Simulation summary

| crystal | system | theory | remark | result |
|---|---|---|---|---|
| dehydrated amorphous SiO$_2$ surface exposing strained silicon atoms and bearing 1.4 free OH groups per square nanometer | surface O atom (bonded to H and Si; donating an H bond to O; 2.5 Å below the adsorbate-free surface's top heavy atom) beside reacted acetic acid (split into C2H3O2 (on Si) and H (on O)), coverage 0.69 × 10¹⁴ cm⁻² | HSE06 ΔSCF on r2SCAN+rVV10 geometries | its lab check passed, but had no case like this; one small patch, and a learned potential made the glass; the surface is metastable, as it has a lower form; other products may be lower | O 1s XPS binding energy referred to the vacuum level of the surface before adsorption and calibrated to a single measured peak 537.82 eV; O 1s core-level shift with respect to the substrate line -0.34 eV |
| am-HfO$_2$ with a surface OH concentration of 6.7 per nm² | surface O atom (bonded to Hf, and to Ta of the adsorbate; accepting an H bond from O; 0.1 Å below the adsorbate-free surface's top heavy atom) beside intact adsorbed TaCl5, coverage 0.84 × 10¹⁴ cm⁻² | PBEsol ΔSCF on r2SCAN+rVV10 geometries | its lab check passed, but had no case like this; one small patch, and a learned potential made the glass; a bond of the surface opens | O 1s XPS binding energy referred to the vacuum level of the surface before adsorption and calibrated to a single measured peak 535.11 eV; O 1s core-level shift with respect to the substrate line 0.60 eV |
| hydroxylated (0001) surface of α-Al$_2$O$_3$ with a bridging OH density of 15.3 nm⁻² | surface O atom (bonded to H and Al, and to Ti of the adsorbate; donating 2 H bonds to O; 0.2 Å above the adsorbate-free surface's top heavy atom) beside intact adsorbed TiF4, coverage 0.73 × 10¹⁴ cm⁻² | r2SCAN ΔSCF on r2SCAN+rVV10 geometries | its lab check passed, but had no case like this | O 1s XPS binding energy referred to the vacuum level of the surface before adsorption and calibrated to a single measured peak 536.59 eV; O 1s core-level shift with respect to the substrate line 2.35 eV; initial-state contribution to the O 1s core-level shift relative to the substrate peak 2.20 eV; screening component of the substrate-referenced oxygen 1s binding-energy shift 0.15 eV |